Calculated properties

crystal, case, theory, remark, result
F-terminated amorphous Al2O3 (7.2 F nm⁻²), "C atom (bonded to O and Co; C-O 1.18 Å, C-Co 1.67 Å) of intact adsorbed CoCp(CO)2, adsorbed at a surface density of 0.90 × 10¹⁴ per cm²", PBEsol ΔSCF on r²SCAN+rVV10 geometries, "its lab check passed, but had no case like this; one small patch, and a learned potential made the glass; the surface is metastable, as it has a lower form; a bond of the surface opens", C 1s XPS binding energy referred to the vacuum level of the surface before adsorption and calibrated to a single measured peak 293.47 eV
amorphous HfO2 with 6.7 OH per nm², "C atom (bonded to H and 2 C; one of 5 alike) of intact adsorbed aniline, coverage 0.84 per nm²", HSE06 ΔSCF on r²SCAN+rVV10 geometries, "its lab check passed, but had no case like this; one small patch, and a learned potential made the glass", C 1s XPS binding energy referred to the vacuum level of the surface before adsorption and calibrated to a single measured peak 289.54 eV
(0001) surface of ruthenium with every fcc hollow occupied by one hydrogen atom, "C atom (bonded to 3 H and C) of intact adsorbed BuNH2, adsorbed at a surface density of 0.99 × 10¹⁴ per cm²", r²SCAN ΔSCF on r²SCAN+rVV10 geometries, "its lab check passed, but had no case like this; the hole is probably overscreened in this small cell", "C 1s binding energy (referenced to the Fermi level, calibrated to one measured line) 284.96 eV"
a-SiO2 with OH coverage of 4.1 nm⁻², "C atom (in a molecule with no bond to the surface; bonded to 3 H and Si; one of 3 alike) of intact adsorbed SiMe3(OMe), adsorbed at a surface density of 0.69 × 10¹⁴ per cm²", PBEsol ΔSCF on r²SCAN+rVV10 geometries, "its lab check passed, but had no case like this; one small patch, and a learned potential made the glass; the surface is metastable, as it has a lower form", C 1s XPS binding energy referred to the vacuum level of the surface before adsorption and calibrated to a single measured peak 289.43 eV
clean Si(100)-p(2×2) with buckled dimers, "C atom (bonded to 3 H and C; one of 2 alike) of intact adsorbed acetone, adsorbed at a surface density of 0.85 × 10¹⁴ per cm²", r²SCAN ΔSCF on r²SCAN+rVV10 geometries, -, C 1s XPS binding energy referred to the vacuum level of the surface before adsorption and calibrated to a single measured peak 289.46 eV
clean Mo(110), "C atom (in C6H13S; bonded to 3 H and C) of reacted HexSH (split into C6H13S (on Mo) and H (on Mo)), adsorbed at a surface density of 0.89 × 10¹⁴ per cm²", RPBE ΔSCF on r²SCAN+rVV10 geometries, "its lab check passed, but had no case like this; other products may be lower", "C 1s binding energy (referenced to the Fermi level, calibrated to one measured line) 284.75 eV"
gaseous tetraisopropoxotitanium (Ti(OiPr)4), "C atom (bonded to H, O and 2 C; one of 4 alike), single molecule in vacuum", PBEsol ΔSCF on r²SCAN+rVV10 geometries, -, "C 1s BE (vs. E_vac, one-point calibration to experiment) 291.76 eV; C 1s binding energy shift relative to C bonded to 4 H in gas-phase CH4 0.92 eV"
gaseous diethoxy(methyl)silane (SiHMe(OEt)2), "C atom (bonded to 3 H and Si), single molecule in vacuum", r²SCAN ΔSCF on r²SCAN+rVV10 geometries, -, "C 1s BE (vs. E_vac, one-point calibration to experiment) 290.02 eV; C 1s binding energy shift relative to C bonded to 4 H in gas-phase CH4 -0.82 eV; C 1s initial-state shift vs. C bound to 4 H in CH4(g) -0.04 eV; C 1s core-level shift minus its initial-state part, relative to C bonded to 4 H in gas-phase CH4 -0.78 eV"
clean amorphous InGaZnO4, "C atom (bonded to F and 2 C, and to Zn of the surface) of intact adsorbed hexafluorobutadiene, adsorbed at a surface density of 0.86 × 10¹⁴ per cm²", PBEsol ΔSCF on r²SCAN+rVV10 geometries, "its lab check passed, but had no case like this; one small patch, and a learned potential made the glass; a bond of the surface opens", C 1s XPS binding energy referred to the vacuum level of the surface before adsorption and calibrated to a single measured peak 292.06 eV